First-principles data

## CrRh3 [I4/mmm]
r²SCAN results
computed band gap: 0.00 eV

## Cu₄NiCo [#156]
PET-OMat-S (machine-learned potential) results
shear modulus (Hill average): 61.04 GPa
Young's modulus (Hill average): 162.4 GPa
elastic constant C11: 269.4 GPa
elastic constant C12: 118.4 GPa
elastic constant C13: 94.88 GPa
elastic constant C33: 276.5 GPa

## NbAgRb₂S₄(010) slab [#70], slab thickness = 6.8 Å
HISS+SOC results
computed smallest direct gap: 3.517 eV

## Al₂CuAg₂(010) slab [#44], slab thickness = 5.6 Å
EAM (force field) results
surface energy: 1.12 J/m2